DFT results

[transition-state theory on HSE06-D3(BJ)//r²SCAN+rVV10] amorphous SiO2 with 4.1 OH per nm², reaction [C4H10O2Si]H* + Ru(EtCp)2 → [C4H10O2Si]Ru(EtCp)* + EtCpH (Ru(EtCp)2 = bis(ethylcyclopentadienyl)ruthenium) at a full inhibitor layer of butyltrihydroxysilane (bound by Si(nBu)(OH)3 + H* → SiC4H11O2* + H2O; 2.8 per nm²), 1.45 nm² cell, gas at 10 Pa (remark: not checked against measurements; one patch of a glass that a learned potential made; the slab has a lower form; with estimated vibrations): log₁₀ of the net reaction rate per surface site (s⁻¹) at 150 °C, side reactions ignored = -20.8, log₁₀ of the net reaction rate per surface site (s⁻¹) at 250 °C, side reactions ignored = -16.8, log₁₀ of the net reaction rate per surface site (s⁻¹) at 350 °C, side reactions ignored = -14.4